4H-SiC (space group P63mc), Au on Si's site, 4H polytype, hexagonal (h) Si site, charge -1, 2 unpaired electrons, no free-carrier scattering, 1e20 defects/cm³, averaged over directions
functional: PBEsol (partly with r2SCAN force constants) + T-matrix and Boltzmann transport
remark: the same calculation in r2SCAN missed its lab check on dopants that give free carriers; leaves out scattering by the defect's spin or reorientation; from a small supercell, whose images affect the defect strongly; rough, as its distortion may be an artifact of one k-point; the force constants are rough; sensitive to a small gap between the defect's levels
lattice thermal conductivity at 300 K with defect scattering from the mass difference only: 130 W/(m·K)

AlN (aluminum nitride), aluminum monovacancy (V_Al), 1×10²⁰ cm⁻³ of defects in the -3 charge state, neglecting phonon-carrier scattering
functional: r2SCAN + T-matrix and Boltzmann transport
remark: this method missed its lab check on dopants that give free carriers; the defect's scattering is probably a little low; a lower structure may have been missed; this charge state may not be the stable one
lattice thermal conductivity perpendicular to the c axis at 300 K: 143 W/(m·K)
κph(300 K) along c: 132 W/(m·K)